Computed values

HSE06-D3(BJ)//r2SCAN+rVV10 gives pyrrole adsorbed on amorphous SiO2 with 4.1 OH per nm² (1.45 nm² cell) (remark: not checked against measurements; one patch of a glass that a learned potential made; the reference surface relaxed to a lower form; the slab has a lower form) a molecular adsorption energy (negative if bound) of -0.96 eV. optB88-vdW//r2SCAN+rVV10 predicts that MoF6 adsorbed on a full inhibitor layer of acetic acid (bound by AcOH + OH* → C2H3O2* + H2O; 5.4 per nm²) on a-Al2O3 slab with 7.2 surface OH per nm² (1.11 nm² cell) (remark: not checked against measurements; one patch of a glass that a learned potential made; the reference layer relaxed to a lower form; the slab has a lower form) has a molecular adsorption energy (negative if bound) of -0.55 eV. rev-vdW-DF2//r2SCAN+rVV10 predicts that MoO2Cl2 adsorbed on bare Ru(0001) surface (1.01 nm² cell) (remark: this method missed its lab check on desorption; the adsorbed molecule has a nearly broken bond) has a molecular adsorption energy (negative if bound) of -3.06 eV. ωB97M-V//r2SCAN+rVV10 predicts that thiophene adsorbed on a-Si3N4 with 4.3 NH2/nm² and 4.3 NH/nm² (1.16 nm² cell) (remark: not checked against measurements; one patch of a glass that a learned potential made; the slab has a lower form) has a molecular adsorption energy (negative if bound) of -0.61 eV. r2SCAN+rVV10 gives Mo(CO)6 adsorbed on a full inhibitor layer of butanal (bound by butanal → C4H7O* + ½ H2; 4.0 per nm²) on bare W(110) surface (1.48 nm² cell) (remark: not checked against measurements) a molecular adsorption energy (negative if bound) of -0.40 eV. rev-vdW-DF2//r2SCAN+rVV10 predicts that bis(ethylcyclopentadienyl)ruthenium adsorbed on a full inhibitor layer of 1,3-dimethylimidazol-2-ylidene (bound by IMe → C5H7N2* + ½ H2; 3.4 per nm²), less one molecule per cell, on bare TiN(100) slab (1.78 nm² cell) (remark: not checked against measurements) has a molecular adsorption energy (negative if bound) of -0.80 eV. r2SCAN+rVV10 gives HfCl4 adsorbed on a full inhibitor layer of (dimethylamino)trimethylsilane (bound by SiMe3(NMe2) + H* → SiC3H9* + C2H7N; 2.5 per nm²) on amorphous HfO2 with 6.7 OH per nm² (1.19 nm² cell) (remark: not checked against measurements; one patch of a glass that a learned potential made) a molecular adsorption energy (negative if bound) of -1.27 eV. rev-vdW-DF2//r2SCAN+rVV10 predicts that iodoethane adsorbed on bare Cu(111) (0.88 nm² cell) (remark: this method missed its lab check on desorption) has a molecular adsorption energy (negative if bound) of -0.66 eV.